intermetallic CaZnIn₅ (P4/mmm) was studied in vdW-DF (remark: doubtful: it includes the strain energy of another functional's geometry), where its E_f equals -0.1 eV per atom.
RbVCl6 (C2/m) was studied in WC (remark: doubtful: it includes the strain energy of another functional's geometry), where its E_f equals -1.3 eV per atom.
AsPO4 (Cmcm) was studied in r2SCAN meta-GGA, where its E_f equals -1.8 eV per atom.
intermetallic Hf₃Sc₅In (Imm2) was studied in DFT-LDA (remark: doubtful: it includes the strain energy of another functional's geometry), where its E_f equals 0.0 eV per atom.
CdZn₄Se₃Te₂ (Imm2) was studied in vdW-DF-cx (remark: doubtful: it includes the strain energy of another functional's geometry), where its E_f equals -0.5 eV per atom.
LaInSiSn (Pmmm) was studied in DFT (PBEsol), where its E_f equals -0.5 eV per atom.
Within TPSS, AgZn2BO4 (I-42m) (remark: doubtful: it includes the strain energy of another functional's geometry) is found to have an E_f of -1.5 eV per atom.
Within MACE-MPA-0 (machine-learned potential), intermetallic TiWPtCu (Pmmm) (remark: doubtful: it relaxed to a cell whose proportions differ from the given one's by over 8%) is found to have an E_f of -0.2 eV per atom.
Within rVV10, lead tin oxide (PbSnO₃) (C2/m) is found to have an E_f of -1.5 eV per atom.
CdHgO2 (I-42d) was studied in HSE06 hybrid DFT, where its E_f equals -0.6 eV per atom.
Within r2SCAN-L, Y₂SiSe (R-3m) is found to have an E_f of -1.4 eV per atom.
Within DFT (PBEsol), potassium cadmium fluoride (K₂CdF₆) (Fm-3m) is found to have an E_f of -1.9 eV per atom.
intermetallic Sc₂RhPd (P4/mmm) was studied in RPA@r2SCAN, where its E_f equals -1.0 eV per atom.
Within DFT (PBEsol), NbSiC₂ (R3m) is found to have an E_f of 0.1 eV per atom.
CuAgHgSiTe₄ (I-4) was studied in WC (remark: doubtful: it includes the strain energy of another functional's geometry), where its E_f equals 0.0 eV per atom.
Within DFT (PBEsol), lanthanum yttrium scandium oxide (LaY₅Sc₂O₁₂) (P1) is found to have an E_f of -3.6 eV per atom.
Within PBEsol+D3(BJ), cesium rubidium sodium antimonide (CsRb₂Na₃Sb₂) (R-3m) is found to have an E_f of -0.4 eV per atom.
Within SCAN, Cs2Mg2PAs (P4mm) (remark: doubtful: it includes the strain energy of another functional's geometry) is found to have an E_f of -0.8 eV per atom.
Within MACE-MPA-0 (machine-learned potential), InGaY4Sb6 (Cm) is found to have an E_f of -0.5 eV per atom.
Within PET-OMAD-S (machine-learned potential), K5AuBr4 (C2/m) is found to have an E_f of -1.5 eV per atom.
Within DFT-LDA, Ag₂ZnSiTe₄ (I-42m) is found to have an E_f of 0.0 eV per atom.
intermetallic Mg₄Sc₄ZnAg (Cmmm) was studied in r2SCAN meta-GGA, where its E_f equals -0.2 eV per atom.
CuGeTe (Pmn21) was studied in PET-MAD-S 1.6 (machine-learned potential), where its E_f equals 0.1 eV per atom.
Within r2SCAN-L, YPd6Si (P4/mmm) (remark: doubtful: it includes the strain energy of another functional's geometry) is found to have an E_f of -0.6 eV per atom.